## the gas-phase ligand exchange HfH2Cl2 + BH3 → HfH3Cl + BH2Cl
ωB97X-D3(BJ) results
length of the reacting Hf–Cl bond in the first reactant: 2.32 Å
Hf–Cl Mayer bond order in the first reactant (reacting bond): 1.15
q(Hf) (Hirshfeld, reactant 1): 0.69 e
length of the reacting B–H bond in the second reactant: 1.20 Å
Mayer bond order of the reacting B-H bond in the second reactant: 0.98
Hirshfeld charge on B in the second reactant: 0.18 e